First-principles data

1. Ag3Pb2Ge3As6 (I-43m, no. 217): HSE06 calculated direct band gap 0.83 eV
2. BaPbTi2O6 (I4mm): r2SCAN elastic shear modulus 57 GPa, elastic modulus (E) 140 GPa
3. NaYCd2Te2Se2 (P-3m1, no. 164): G0W0@r²SCAN (with r²SCAN's spin-orbit coupling added) calculated smallest direct gap from G0W0 with spin-orbit coupling 2.43 eV, calculated energy of the minimum direct gap above E_g in G₀W₀ with SO coupling 0.04 eV
4. Ca2ZnAs2 (Pm, no. 6), (100) slab: r2SCAN (remark: may be polar) surface energy γ 0.8 J m⁻²
5. KVTeO6 (Ima2, no. 46): r²SCAN+U elastic shear modulus 38.6 GPa, elastic modulus (E) 98.6 GPa
6. Hf2V3Si (P63/mmc, no. 194), spin-restricted: r2SCAN average volume per atom 16 Å³ per atom
7. Ge2As2Te5 (P-3m1): rev-vdW-DF2 net spin moment 0.0 Bohr magnetons per atom
8. ordered In0.25Ga0.75As (Pmn21, no. 31): r2SCAN average volume per atom 24 Å³ per atom
9. K23Bi9O24 (Cm): r²SCAN+rVV10 density ρ 4.42 g cm⁻³, decomposition energy ΔE_d (compound minus competing phases) 18 meV/atom, cohesive energy 3.53 eV/atom
10. CrZrSbO6 (P-31c, no. 163): r²SCAN+U bulk modulus B_0 213 GPa
11. LaYCS (R3m, no. 160): HSE06 average volume per atom 21 Å³ per atom
12. Rb2AuAs (Cmcm, no. 63): HSE06 calculated electronic band gap 1.6 eV